crystal  system  theory  remark  adsorption energy of the reacted state relative to the gas-phase molecule (negative if exothermic) [eV]
TaCl5 adsorbed on the clean m-HfO2(001) surface  coverage 0.95 per nm², reacted: split into TaCl4 (on Hf and O) and Cl (on Hf), 1 Ta-Cl bond opened  r2SCAN+rVV10  not checked against measurements; the surface is metastable, as it has a lower form; other products may be lower  -4.62